First-principles data

r2SCAN meta-GGA gives the triclinic NbTiSbO6(01-1) surface (No. 2) (top layer O (out of NbO), then O, O, Nb (out of NbO) and Sb) a surface energy of 0.77 J/m2. r2SCAN with HSE06 band edges gives Bi on Sb's site in Ag2BiSbSe4 (Imma) (in the growth that favours it most) (remark: Its formation energy is below zero at every Fermi level, so either the crystal takes up this defect in bulk, or a competing phase that would limit it isn't listed) a formation energy with Fermi level at valence band top (charge 0) of -0.13 eV. r2SCAN+rVV10 gives AuSn4As3 (R3m) a layer thickness between outermost nuclei of 13.05 Å, a layer strain when freed of 0.0 %, a layer spacing in the crystal of 16.86 Å and a shortest contact between layers of 3.80 Å. HSE06 hybrid DFT predicts that a random alloy of In0.933B0.067N (P63mc) has a calculated band gap of 0.27 eV.